Calculated properties

Within r²SCAN, TiPtAu (space group #107) is found to have an atomic volume of 16.1 Å³ per atom. Within HISS, the (100) Sc4FeCo3 surface (space group #139) (6.5 Å thick) (remark: doubtful: it includes the strain energy of another functional's geometry) is found to have a surface energy γ of 0.37 J m⁻². HfZr3Se8 (space group #166) was studied in GAM, where its hole effective mass (harmonic mean over directions) equals 0.270 m_0. WCrFeAl (space group #216) was studied in PBEsol+DMFT, where its largest paramagnetic-state d-shell local moment at long times equals 0.616 μB and its largest instantaneous d-electron local moment equals 1.941 μB.